DFT results

Task: estimate the r²SCAN+rVV10 result for RbGdSiC4N8 in I-4.
Answer: ρ_calc 3.16 g/cm³, energy relative to the most stable decomposition products 32 meV per atom and cohesive energy (E_coh) 5.91 eV/atom

Task: estimate the hybrid DFT (HSE06) result for Au2CaTe2 in I41/amd.
Answer: calculated direct gap Eg^dir 1.97 eV and bandgap calculated with spin–orbit coupling (SOC) 1.55 eV

Task: estimate the DD-RSH-CAM result for ordered Ba0.5Ca1.5NF in P2/c.
Answer: bandgap calculated with the DD-RSH-CAM functional 3.62 eV

Task: estimate the DFT (r2SCAN) result for a neutral O vacancy in CaPtSiO5 in P212121 (O-rich).
Answer: ΔEf 2.60 eV